Simulation summary

optB88-vdW gives HfV2H4 [I41/a] a density of states within about 0.4 eV of the Fermi level of 0.506 states/eV per atom.